transition-state theory on rev-vdW-DF2//r2SCAN+rVV10 (no better than guessing on published processes) predicts that the initial uptake of bis(cyclopentadienyl)ruthenium after the inhibitor bis(dimethylamino)dimethylsilane (100 Pa; a full layer wherever it stays) on bare Cu(111) versus methylated amorphous SiO2 (a model of SiOCH), with 2.8 Si-CH3 and 1.4 OH per nm² (precursor at 10 Pa) (remark: this method missed its lab check on sticking probabilities; first steps on ideal surfaces, not a film's selectivity; one patch of a glass that a learned potential made; the slab may have a lower form; this approach missed its lab check on selectivity; uptake on Cu(111) may be too high) has a log10 of the uptake rate on Cu(111) over that on SiOCH (150 °C) of 21.6, a log10 of the uptake rate on Cu(111) over that on SiOCH (250 °C) of 16.6 and a log10 of the uptake rate on Cu(111) over that on SiOCH (350 °C) of 13.3.